{"formula": "Tl₃TiCl₇", "sg": "Cm, monoclinic", "xc": "r²SCAN+rVV10", "conduction-band density-of-states effective mass [m_0]": 7.5, "conduction-band effective DOS at 300 K [cm^-3]": 5.2e+20, "energy separation between the two lowest conduction bands [eV]": 0.00, "mh* [m_0]": 1.7, "mdh* [m_0]": 3.9, "valence band effective density of states Nv at 300 K [cm^-3]": 2e+20}
{"formula": "TaOIBrCl", "sg": "C2/m, monoclinic", "xc": "r²SCAN+rVV10", "conduction-band density-of-states effective mass [m_0]": 3.7, "conduction-band effective DOS at 300 K [cm^-3]": 1.8e+20, "energy separation between the two lowest conduction bands [eV]": 0.09, "mh* [m_0]": 1.9, "mdh* [m_0]": 2.5, "valence band effective density of states Nv at 300 K [cm^-3]": 1e+20}
{"formula": "TlCaMoCl₆", "sg": "P-31c, trigonal", "xc": "r²SCAN+U+rVV10", "conduction-band density-of-states effective mass [m_0]": 5.7, "conduction-band effective DOS at 300 K [cm^-3]": 3.4e+20, "energy difference from the first conduction band to the next with the same spin [eV]": 0.07, "mh* [m_0]": 6.3, "mdh* [m_0]": 7.3, "valence band effective density of states Nv at 300 K [cm^-3]": 5e+20}
{"formula": "Sn₂TeI₂", "sg": "R-3m, rhombohedral", "xc": "r²SCAN+rVV10", "conduction-band density-of-states effective mass [m_0]": 0.33, "conduction-band effective DOS at 300 K [cm^-3]": 4.8e+18, "energy separation between the two lowest conduction bands [eV]": 0.36, "mh* [m_0]": 0.30, "mdh* [m_0]": 0.30, "valence band effective density of states Nv at 300 K [cm^-3]": 4.2e+18}
{"formula": "ZrF₄·3H₂O", "sg": "P-1, triclinic", "xc": "r²SCAN+rVV10", "conduction-band density-of-states effective mass [m_0]": 11, "conduction-band effective DOS at 300 K [cm^-3]": 9.6e+20, "energy separation between the two lowest conduction bands [eV]": 0.08, "mh* [m_0]": 36, "mdh* [m_0]": 18, "valence band effective density of states Nv at 300 K [cm^-3]": 1.9e+21}
{"formula": "NpGe₂F₈", "sg": "C2/m, monoclinic", "xc": "r²SCAN+rVV10", "conduction-band density-of-states effective mass [m_0]": 13, "conduction-band effective DOS at 300 K [cm^-3]": 1.2e+21, "energy difference from the first conduction band to the next with the same spin [eV]": 0.19, "energy of the opposite-spin conduction band minimum above the CBM [eV]": 0.71, "mh* [m_0]": 25, "mdh* [m_0]": 13}
{"formula": "Y₆ReO₁₂", "sg": "R-3, rhombohedral", "xc": "DFT-r2SCAN", "conduction-band density-of-states effective mass [m_0]": 5.6, "conduction-band effective DOS at 300 K [cm^-3]": 3.3e+20, "energy difference from the first conduction band to the next with the same spin [eV]": 0.00, "energy of the opposite-spin conduction band minimum above the CBM [eV]": 0.33, "mh* [m_0]": 13, "mdh* [m_0]": 13}
{"formula": "Fr₃MnCl₅", "sg": "I4/mcm, tetragonal", "xc": "r²SCAN+U+rVV10", "conduction-band density-of-states effective mass [m_0]": 0.23, "conduction-band effective DOS at 300 K [cm^-3]": 2.7e+18, "energy difference from the first conduction band to the next with the same spin [eV]": 1.69, "energy of the opposite-spin conduction band minimum above the CBM [eV]": 0.29, "mh* [m_0]": 3.5, "mdh* [m_0]": 4.2}
{"formula": "AgPdInF₆", "sg": "P4₂nm, tetragonal", "xc": "DFT-r2SCAN", "conduction-band density-of-states effective mass [m_0]": 12, "conduction-band effective DOS at 300 K [cm^-3]": 1.1e+21, "energy difference from the first conduction band to the next with the same spin [eV]": 0.00, "mh* [m_0]": 9.8, "mdh* [m_0]": 18, "valence band effective density of states Nv at 300 K [cm^-3]": 2e+21}
{"formula": "K₃U₂ZrO₉", "sg": "P3m1, trigonal", "xc": "r²SCAN+U", "conduction-band density-of-states effective mass [m_0]": 28, "conduction-band effective DOS at 300 K [cm^-3]": 3.7e+21, "energy difference from the first conduction band to the next with the same spin [eV]": 0.44, "energy of the opposite-spin conduction band minimum above the CBM [eV]": 0.03, "mdh* [m_0]": 26, "valence band effective density of states Nv at 300 K [cm^-3]": 3.3e+21}
{"formula": "Ba2SmNbO6", "sg": "Fm-3m", "xc": "DFT-r2SCAN", "conduction-band density-of-states effective mass [m_0]": 5.4, "conduction-band effective DOS at 300 K [cm^-3]": 3.1e+20, "energy separation between the two lowest conduction bands [eV]": 0.00, "mh* [m_0]": 2.4, "mdh* [m_0]": 7.6, "valence band effective density of states Nv at 300 K [cm^-3]": 5.2e+20}
{"formula": "ZnAl₂Se₄", "sg": "I-42m, tetragonal", "xc": "DFT-r2SCAN", "conduction-band density-of-states effective mass [m_0]": 0.21, "conduction-band effective DOS at 300 K [cm^-3]": 2.4e+18, "energy separation between the two lowest conduction bands [eV]": 0.19, "mh* [m_0]": 0.78, "mdh* [m_0]": 3.6, "valence band effective density of states Nv at 300 K [cm^-3]": 1.7e+20}
{"formula": "Ac2NiSnO6", "sg": "P21/c", "xc": "r²SCAN+U", "conduction-band density-of-states effective mass [m_0]": 1.5, "conduction-band effective DOS at 300 K [cm^-3]": 4.7e+19, "energy difference from the first conduction band to the next with the same spin [eV]": 0.01, "mh* [m_0]": 1.1, "mdh* [m_0]": 2.3, "valence band effective density of states Nv at 300 K [cm^-3]": 9e+19}
{"formula": "Na₂TlCl₃", "sg": "Pmc2₁, orthorhombic", "xc": "r²SCAN+rVV10", "conduction-band density-of-states effective mass [m_0]": 0.97, "conduction-band effective DOS at 300 K [cm^-3]": 2.4e+19, "energy separation between the two lowest conduction bands [eV]": 0.79, "mh* [m_0]": 1.8, "mdh* [m_0]": 1.6, "valence band effective density of states Nv at 300 K [cm^-3]": 5.2e+19}
{"formula": "Fr₂NiSe₂", "sg": "Immm, orthorhombic", "xc": "r²SCAN+rVV10", "conduction-band density-of-states effective mass [m_0]": 4.6, "conduction-band effective DOS at 300 K [cm^-3]": 2.5e+20, "energy separation between the two lowest conduction bands [eV]": 1.53, "mh* [m_0]": 1.6, "mdh* [m_0]": 1.5, "valence band effective density of states Nv at 300 K [cm^-3]": 4.7e+19}
{"formula": "C9H11BrN2O3", "sg": "P-1", "xc": "r²SCAN+rVV10", "conduction-band density-of-states effective mass [m_0]": 10, "conduction-band effective DOS at 300 K [cm^-3]": 7.9e+20, "energy separation between the two lowest conduction bands [eV]": 0.01, "mh* [m_0]": 5.3, "mdh* [m_0]": 5.0, "valence band effective density of states Nv at 300 K [cm^-3]": 2.8e+20}
{"formula": "Tl2MnCl3F", "sg": "Immm", "xc": "r²SCAN+U+rVV10", "conduction-band density-of-states effective mass [m_0]": 1.2, "conduction-band effective DOS at 300 K [cm^-3]": 3.1e+19, "energy difference from the first conduction band to the next with the same spin [eV]": 0.68, "mh* [m_0]": 3.9, "mdh* [m_0]": 4.4, "valence band effective density of states Nv at 300 K [cm^-3]": 2.3e+20}
{"formula": "KTlZnF6", "sg": "P-31c", "xc": "DFT-r2SCAN", "conduction-band density-of-states effective mass [m_0]": 0.87, "conduction-band effective DOS at 300 K [cm^-3]": 2e+19, "energy separation between the two lowest conduction bands [eV]": 0.27, "mh* [m_0]": 23, "mdh* [m_0]": 23, "valence band effective density of states Nv at 300 K [cm^-3]": 2.7e+21}
{"formula": "Rb₃Na₂CeF₉", "sg": "P-3m1, trigonal", "xc": "DFT-r2SCAN", "conduction-band density-of-states effective mass [m_0]": 42, "conduction-band effective DOS at 300 K [cm^-3]": 6.9e+21, "energy separation between the two lowest conduction bands [eV]": 0.26, "mh* [m_0]": 8.3, "mdh* [m_0]": 18, "valence band effective density of states Nv at 300 K [cm^-3]": 2e+21}
{"formula": "K₂PtI₂Br₄", "sg": "I4/mmm, tetragonal", "xc": "r²SCAN+rVV10", "conduction-band density-of-states effective mass [m_0]": 0.50, "conduction-band effective DOS at 300 K [cm^-3]": 8.9e+18, "energy separation between the two lowest conduction bands [eV]": 1.17, "mh* [m_0]": 1.0, "mdh* [m_0]": 3.0, "valence band effective density of states Nv at 300 K [cm^-3]": 1.3e+20}
{"formula": "C₁₀H₁₉Br₂N₃", "sg": "P2₁, monoclinic", "xc": "r²SCAN+rVV10", "conduction-band density-of-states effective mass [m_0]": 6.4, "conduction-band effective DOS at 300 K [cm^-3]": 4.1e+20, "energy separation between the two lowest conduction bands [eV]": 0.00, "mh* [m_0]": 21, "mdh* [m_0]": 18, "valence band effective density of states Nv at 300 K [cm^-3]": 1.9e+21}
{"formula": "C₁₂H₈FN₃", "sg": "P-1, triclinic", "xc": "r²SCAN+rVV10", "conduction-band density-of-states effective mass [m_0]": 3.6, "conduction-band effective DOS at 300 K [cm^-3]": 1.7e+20, "energy separation between the two lowest conduction bands [eV]": 0.15, "mh* [m_0]": 13, "mdh* [m_0]": 10, "valence band effective density of states Nv at 300 K [cm^-3]": 8.4e+20}
{"formula": "CaSe₂O₅", "sg": "Pbca, orthorhombic", "xc": "DFT-r2SCAN", "conduction-band density-of-states effective mass [m_0]": 1.8, "conduction-band effective DOS at 300 K [cm^-3]": 5.9e+19, "energy separation between the two lowest conduction bands [eV]": 0.02, "mh* [m_0]": 3.5, "mdh* [m_0]": 5.5, "valence band effective density of states Nv at 300 K [cm^-3]": 3.3e+20}
{"formula": "Pr3Si2S8I", "sg": "C2/c", "xc": "DFT-r2SCAN", "conduction-band density-of-states effective mass [m_0]": 2.5, "conduction-band effective DOS at 300 K [cm^-3]": 9.9e+19, "energy separation between the two lowest conduction bands [eV]": 0.00, "mh* [m_0]": 1.4, "mdh* [m_0]": 1.7, "valence band effective density of states Nv at 300 K [cm^-3]": 5.5e+19}